First-principles data

| Crystal | Symmetry | Theory | Result |
|---|---|---|---|
| cobalt aluminum boride (Co4AlB4) | No. 71 | r2SCAN | enthalpy of formation -0.25 eV atom⁻¹ |
| silver cadmium scandium iodide (AgCdScI6) | No. 149 | r2SCAN+rVV10 | volume 35.4 Å3/atom |